HSE06+D3(BJ) gives Sn3PbO8 (space group Immm) (remark: doubtful: it includes the strain energy of another functional's geometry) an E_mix (ref. PbO2 and SnO2, both P42/mnm) of 12.48 meV per atom.